First-principles data

RhPtGe$_2$(010) (Pmn2$_1$), slab thickness = 11.1 Å
functional: r²SCAN
vacuum work function: 4.80 eV

Sc3Co2Ni7 (C2/m), neutral Ni-on-Sc antisite (16-fold site), 36-atom cell
functional: PBEsol
average outward displacement of the defect's nearest neighbors: -0.055 angstrom
maximum atomic displacement in the host lattice: 0.222 angstrom

SrLaCuSe3 (P21/m)
functional: r2SCAN+SOC
remark: doubtful
harmonic average of the effective mass of holes over crystal directions: 1.038 m₀

SrRhIrGe$_2$ (I$\bar{4}$m2), V$_\text{Ge}^{0}$ defect, 25-atom supercell, referenced to the pure elements
functional: HSE06
remark: doubtful: it includes the strain energy of another functional's geometry
E$_{form}$: 3.34 eV

V$_4$Pd$_5$ (I4/mmm)
functional: r²SCAN
ΔE$_f$: -0.19 eV atom⁻¹

ordered Si$_{1.5}$Ge$_{0.5}$C(100) (Pmn2$_1$), slab thickness = 9.3 Å
functional: r²SCAN
E$_{surf}$: 1.59 J/m^2

Hf3Zr2N5 (Cm), neutral Zr vacancy (site 1 of 2), 30-atom cell, from the pure elements
functional: TM
remark: doubtful: it includes the strain energy of another functional's geometry
E$_{form}$: 3.40 eV

ThOI2 (R3m), sheet, 1 layer
functional: HSE12
E$_{vac}$ − E$_{VBM}$: 6.62 eV